First-principles data

Crystal	Space group	Case	Theory	Remark	Result
samarium-doped tetragonal Hf0.5Zr0.5O2 (space group P42/nmc) with Sm on 12.5% of its cation sites and compensating vacancies on 3.12% of its O sites	-	relaxed lattice parameters and positions (zero stress), one Hf14Zr14Sm4O62 SQS, no configurational averaging	DFT (PBEsol)	not checked against measurements; the tetragonal cell is distorted, and is tetragonal only on average; nearer to cubic than to tetragonal	mean optical permittivity 5.26
ordered In0.125Al0.875N	Cm	Hf_In defect, ordered alloy	r2SCAN meta-GGA	-	unpaired electrons (charge +1) 0.0; unpaired electrons (charge 0) 1